With SevenNet-l3i5+D3(BJ) (machine-learned potential), we obtain for carbon dioxide (CO2) (P4_2/mnm, #136) a total-energy difference E − E_Pa-3 of 5.09 meV per atom.